formula, system, functional, ¹⁷O quadrupolar coupling constant CQ [MHz], Voronoi spin population of the atom [electrons]
α-quartz silicon(IV) oxide, "vanadium incorporated on the silicon sublattice, charge 0, spin 1/2, about C2 symmetry, nucleus: O with 2 Si at 1.61 to 1.62 Å, 3.55 Å from the atom with the most spin, mean of 2 alike", r2SCAN on HSE06 geometries, -5.22, 0.000